Computed values

Formula; Symmetry; System; Method; Remark; Result
tetragonal AgCaO₄Sb; I4̄, tetragonal; constrained to the CaAgAsO₄ lattice; AM05; -; calculated band gap 0.68 eV
trigonal Co₂SiSn₂; P3̄m1, trigonal; -; HISS; without LO-TO splitting; highest zone-center phonon 367 cm-1
monoclinic CsNbRb₂Se₃Te; Cm, monoclinic; +2% strain applied along the [010] axis; r²SCAN; -; lowest optical phonon at the zone centre (negative if imaginary) 28.09 cm⁻¹
cubic AuPtScZn; F4̄3m, cubic; -; PBEsol; without LO-TO splitting; highest zone-center phonon 237 cm-1